Calculated properties

At the binary-encounter-Bethe (BEB) theory on Hartree-Fock orbitals with an ωB97M-V threshold level, gaseous Ta(NH2) (name: amidotantalum) (remark: not checked against measurements; its ionization threshold is unsure; Hartree-Fock's electronic state may differ from DFT's) shows a peak total electron-impact ionisation cross-section of 9.13 Å² and an electron ionization (EI) cross-section peak energy of 57 eV.
According to ωB97M-V//ωB97X-D3(BJ), the gas-phase ion-pair formation e⁻ + RhOCl2 → RhCl2⁺ + O⁻ + e⁻ (remark: not checked against measurements; unsure, as CCSD(T) disagrees; a ground state's spin is unsure) has a thermochemical threshold at 0 K of 11.99 eV.
At the HSE06 (relaxed in HSE06) level, one added water molecule (whole or as two hydroxyls) in amorphous In-Ga oxide (In:Ga = 2:1) (at a site beside a void where it rests at charge 0 as two hydroxyls, with O bonded to In at 2.16 Å, In at 2.20 Å, In at 2.46 Å, and O bonded to Ga at 2.07 Å, Ga at 2.09 Å, In at 2.38 Å) (remark: a learned potential made the glass; not checked against measurements, and a related check on crystals missed; one site in one model) shows an E(2 OH) − E(intact molecule) of -0.80 eV.
According to r2SCAN + a Boltzmann size-effect model, CrB-type TaB ((011) top surface, current along [100], single crystal with fully diffuse surfaces) (remark: not checked against measurements; its bulk resistivity comes from a calculation that missed its lab check) has a ρ_film (5 nm, 295 K) of 34.3 μΩ cm, a ρ_film (10 nm, 295 K) of 23.7 μΩ cm and a ρ_film (20 nm, 295 K) of 17.7 μΩ cm.
At the RPBE//r2SCAN+rVV10 level, the removal of one surface atom as Cu(g) on Cl/Cu(110) with 16.7 Cl atoms nm⁻² adsorbed on the originally clean surface (0.72 nm² cell) (remark: not checked against measurements; a rebuilt layer, which a real surface needn't reach; an upper bound) shows a removal energy at the easiest site found, with any ligands taken from the surface of 3.01 eV.
According to PBEsol + Boltzmann transport with a constant relaxation time, CrB-type NiB (r2SCAN structure, axes a < c < b) (remark: the same calculation in r2SCAN missed its lab check on Hall coefficients for a constant mean free path) has an ordinary low-field Hall coefficient R_H for B ∥ a at 295 K (negative for electrons) of 0.488 ×10⁻¹⁰ m³/C, a 295 K ordinary Hall coeff. (low field, B along b, − for electrons, + for holes) of 3.26 ×10⁻¹⁰ m³/C, a low-field ordinary Hall coefficient R_H at 295 K for B ∥ c of 1.90 ×10⁻¹⁰ m³/C and a direction-averaged ordinary low-field Hall coefficient R_H at 295 K (negative for electrons) of 1.88 ×10⁻¹⁰ m³/C.
According to LAK ΔSCF on r2SCAN geometries, the O atom (of those within 4 Å) whose 1s level changes most at an O vacancy holding two H (charge 0) in amorphous indium gallium oxide with an atomic In:Ga ratio of 1:1 (remark: not checked against measurements; a learned potential made the glass; some sites include a lasting rearrangement of the glass) has a mean shift in O 1s core-electron binding energy (ΔCEBE) across 4 sites, measured from the oxygen average in the defect-free film of 0.01 eV, a lowest O 1s core-level shift among 4 sites, relative to the mean O 1s binding energy of the defect-free film of -0.37 eV, an O 1s binding energy minus its mean over O atoms in the defect-free film, highest of 4 sites of 0.40 eV and a site-to-site variation (1σ) in the O 1s core-level shift across 4 sites of 0.42 eV.
According to r2SCAN with semicore states, an O atom (bonded to 1 In and 3 Zn at 1.97 to 2.21 Å) in amorphous indium zinc oxide with an atomic In:Zn ratio of 1:1 (defect-free, quenched sample 3) (remark: such values missed their lab check; a learned potential made the glass) has a ¹⁷O NMR quadrupolar coupling parameter C_Q of -1.69 MHz.